First-principles data

According to r²SCAN, the Ge interstitial (Geᵢ) in monoclinic zirconia (at the lowest point of the migration energy curve) (remark: a rival form or path lies close; not checked against measurements) has a lowest principal value of the elastic dipole (positive if it expands the crystal) (charge 0) of 8.1 eV, a middle principal value of the elastic dipole (positive if it expands the crystal) (charge 0) of 17.8 eV and a highest principal value of the elastic dipole (positive if it expands the crystal) (charge 0) of 24.4 eV.